Calculated properties

GW (G₀W₀@r²SCAN) gives Ti₃GeO₇ [P2₁/m] a calculated Eg (direct) of 3.79 eV, a QP renormalization factor Z_VBM of 0.75, a QP weight at the CBM of 0.73, a calculated Eg^SOC of 3.38 eV and a calculated minimum direct band gap with spin-orbit coupling of 3.79 eV. hybrid DFT (HSE06) predicts that Rb2SrPuO6 [Fm-3m] has a calculated Eg (direct) of 2.53 eV, a calculated Eg^SOC of 2.13 eV and a calculated minimum direct band gap with spin-orbit coupling of 2.14 eV. hybrid DFT (HSE06) predicts that LiBa₂Ge₃ [Fddd] has a calculated Eg (direct) of 0.28 eV, a calculated Eg^SOC of 0.24 eV and a calculated minimum direct band gap with spin-orbit coupling of 0.26 eV. hybrid DFT (HSE06) gives P2N7H12Br [P-1] a calculated Eg (direct) of 6.00 eV and a calculated Eg^SOC of 5.98 eV. hybrid DFT (HSE06) predicts that VS₂Cl₂ [C2/m] has a calculated Eg (direct) of 2.66 eV. hybrid DFT (HSE06) predicts that Bi3ScCr2O12 [C2/c] has a calculated Eg (direct) of 3.02 eV, a calculated Eg^SOC of 2.88 eV and a calculated minimum direct band gap with spin-orbit coupling of 2.98 eV. hybrid DFT (HSE06) predicts that Tl₂CeScTe₄ [P2/m] has a calculated Eg (direct) of 0.94 eV. hybrid DFT (HSE06) predicts that HgGeF5 [P-1] has a calculated Eg (direct) of 4.22 eV, a calculated Eg^SOC of 3.68 eV and a calculated minimum direct band gap with spin-orbit coupling of 4.21 eV. hybrid DFT (HSE06) predicts that SrGaUO5 [C2/c] has a calculated Eg (direct) of 3.93 eV. hybrid DFT (HSE06) gives C₂₆H₃₂B₂N₂P₂ [P1̄] a calculated Eg (direct) of 4.92 eV and a calculated Eg^SOC of 4.89 eV. DFT (r2SCAN) predicts that ordered Ta₀.₅Nb₁.₅Se₃ [P6₃22] has a calculated Eg (direct) of 0.59 eV and a calculated Eg^SOC of 0.20 eV. hybrid DFT (HSE06) predicts that RbHg₂ScF₈ [P1̄] has a calculated Eg (direct) of 4.65 eV, a calculated Eg^SOC of 4.29 eV and a calculated minimum direct band gap with spin-orbit coupling of 4.55 eV.